Calculations on the (11-20) surface of TaRu [R-3m] (5.8 Å film) with PBEsol yield a mean NN distance of 2.601 Å, a height difference between the highest and lowest nuclei in the film of 4.225 Å and a minimum distance between any two atoms of 2.550 Å.
With HSE06, we obtain for MgO2Zn [R-3m] a theoretical maximum gap around the Fermi energy of 3.806 eV and a theoretical highest occupied to lowest unoccupied eigenvalue gap of 3.806 eV. As measured, Mg0.5Zn0.5O (alloy) has a band gap of 4.5 eV (film, metastable solid solution).